{"formula": "alpha-Al2O3", "sg": "R-3c", "case": "cobalt dopant on an aluminum site (Co_Al), charge -1, spin 3/2, about C3 symmetry, nucleus: Co with 6 O at 1.97 to 2.14 Å, part of the defect and with the most spin", "xc": "r²SCAN on HSE06 geometries", "remark": "not checked against measurements", "⁵⁹Co NQCC [MHz]": 116}
{"formula": "HfSiO4", "sg": "I41/amd", "case": "Co on Hf's site, charge -3, spin 1, about C2v symmetry, nucleus: Co with 6 O at 2.15 to 2.28 Å, part of the defect and with the most spin", "xc": "r²SCAN on HSE06 geometries", "remark": "not checked against measurements", "⁵⁹Co NQCC [MHz]": -41.5}
{"formula": "rutile SnO2", "sg": "P42/mnm", "case": "Co on Sn's site, charge 0, spin 1/2, about D2h symmetry, nucleus: Co with 6 O at 1.91 to 1.93 Å, part of the defect and with the most spin", "xc": "PBEsol on HSE06 geometries", "remark": "not checked against measurements", "⁵⁹Co NQCC [MHz]": -105}